Calculated properties

SiO2 (I4_1/amd, No. 141), at 9 GPa
functional: rigid-ion Morse (force field)
enthalpy relative to the P3121 structure: 112.4 meV/atom